{"compound": "orthorhombic Zr6Cr3Ir2Pt", "space_group": "Cmmm", "method": "r2SCAN", "remark": "without LO-TO splitting", "top zone-centre optical mode [cm^-1]": 226}